Computed values

Formula	Symmetry	Functional	Result
GaZn2Rh4Mg	P4/mmm, no. 123	r2SCAN	minimum Rh–Ga interatomic distance 2.58 Å; minimum Rh–Zn interatomic distance 2.58 Å; minimum Mg–Rh interatomic distance 2.64 Å
ZnNi3Y3	Cmcm, no. 63	r2SCAN	unscreened Drude plasma frequency ħω_p 3.20 eV; smallest eigenvalue of the unscreened plasma frequency tensor 2.26 eV; lowest plasmon energy 13.35 eV; Q_LSP (−ε′/ε″) at 633 nm 0.09; solar absorptance of an opaque sample 39 %; daylight transmission at 10 nm thickness 25 %
TcRbCsF6	P-31c, no. 163	r2SCAN	net magnetization 0.33 μB per atom
In3Y5La	P63/mcm, no. 193	r2SCAN	average volume per atom 29.0 Å^3/atom
Rh7Ir5	Cmmm	r2SCAN	CIELAB lightness L* 92; a* -1; CIELAB b* 2; C* 2
Pd14NbSc	P4/mmm, no. 123	r2SCAN	unscreened Drude plasma frequency ħω_p 3.88 eV; smallest eigenvalue of the unscreened plasma frequency tensor 3.36 eV; lowest plasmon energy 8.48 eV; Q_LSP (−ε′/ε″) at 633 nm 0.25; solar absorptance of an opaque sample 35 %; daylight transmission at 10 nm thickness 16 %
Al5Y4La	P4/mmm, no. 123	r2SCAN	Re(ε) at 633 nm -3.6; ε″(633 nm) 32
Si2H2S3	P-421c, no. 114	r²SCAN+rVV10 shifted to the HSE06 gap	refractive index in the long-wavelength limit 2.08; electronic contribution to the dielectric constant 4.32; refractive index at a wavelength of 589 nm 2.14; double refraction at long wavelengths 0.002; birefringence at 589 nm 0.003; Abbe value 25